Simulation summary

Q³ α-cristobalite SiO2(101) surface (4.9 SiOH nm⁻²), band of the Si-O stretch of O bonded to Hf and Si (mixed with the Hf-O stretch of O bonded to Hf and Si; one mode per cell) at the reacting site after the step O-HfBr3* + H2S → O-HfBr2(SH)* + HBr (earlier: HfBr4 binds at O-H and loses Br as HBr), computational cell 1.6 nm² in area | rev-vdW-DF2 (remark: such values missed their lab check in r2SCAN+rVV10; the product may have lower forms) | harmonic frequency 993 cm-1
β-Si3N4(0001) surface terminated with 6.0 NH2 and 6.0 NH per nm², band of the bend of NH bonded to two B and Si (the higher in wavenumber of 2 such; one mode per cell) at the reacting site after the step N-H* + B2H6 → N-B2H5* + H2, computational cell 1.5 nm² in area | r²SCAN+rVV10 (remark: such values missed their lab check in r2SCAN+rVV10; the product may have lower forms) | harmonic frequency 1366 cm-1
hydroxylated m-HfO2(-111) surface (OH coverage: 2.3 nm⁻² terminal, 2.3 nm⁻² bridging), band of the bend of OH bonded to two Hf (the highest in wavenumber of 3 such; one mode per cell) at the reacting site after the step O-H* + HfCl4 → O-HfCl3* + HCl, computational cell 1.3 nm² in area | rev-vdW-DF2 (remark: such values missed their lab check in r2SCAN+rVV10; the product may have lower forms) | harmonic frequency 1081 cm-1
Si(100)-(2×1), with one NH2 and one H on each dimer, and every NH2 on the same side of the row, band of the rock of NH2 bonded to Si (2 modes per cell) at the reacting site before the step N-H* + Hf(NEtMe)4 → N-Hf(NEtMe)3* + HNEtMe, 1.2 nm² cell | rev-vdW-DF2 | harmonic freq. (intensity-weighted avg.) 846 cm-1